First-principles data

crystal & space group & theory & remark & result \\
\hline
tetragonal Ag$_{4}$SnSb & P4/mmm & DFT (r2SCAN) & elastically unstable & elastic constant C$_{11}$ 65.4 GPa; elastic constant C$_{12}$ 87.6 GPa; elastic constant C$_{13}$ 64.0 GPa; elastic constant C$_{33}$ 157 GPa; elastic constant C$_{44}$ 22.1 GPa; elastic constant C$_{66}$ 6.4 GPa \\
orthorhombic NaHg & Cmcm & DFT (r2SCAN) & - & elastic constant C$_{11}$ 28.4 GPa; elastic constant C$_{12}$ 19.0 GPa; elastic constant C$_{13}$ 12.9 GPa; elastic constant C$_{22}$ 28.7 GPa; elastic constant C$_{23}$ 16.7 GPa; elastic constant C$_{33}$ 36.5 GPa \\